Calculated properties

1. alpha-ZrSi (Pnma, #62): PBEsol formation enthalpy -1.03 eV atom⁻¹; vs expt.: formation enthalpy -37 kcal/mol (FeB type, 298 K)
2. TaNb2TiC3 (R3m, #160): PBE formation enthalpy -0.66 eV atom⁻¹
3. Ag3Zn3InSn (Pm, #6): PBE (remark: doubtful: it includes the strain energy of another functional's geometry) formation enthalpy 0.06 eV atom⁻¹
4. GeRuSe4 (Cmmm, #65): PBEsol (remark: doubtful: it includes the strain energy of another functional's geometry) formation enthalpy 0.01 eV atom⁻¹
5. Ga3Al5N8 (P3m1), P3m1 order with 25% unlike pairs: r2SCAN (remark: doubtful: it includes the strain energy of another functional's geometry) formation enthalpy -1.30 eV atom⁻¹
6. MnHg2Ga2 (Fmmm, #69): vdW-DF-C09 (remark: not the ground state) formation enthalpy -0.04 eV atom⁻¹
7. VCoGe (P63/mmc): MACE-MPA-0 (machine-learned potential) formation enthalpy -0.30 eV atom⁻¹
8. CaSnO3 (P4mm, #99): r2SCAN formation enthalpy -2.41 eV atom⁻¹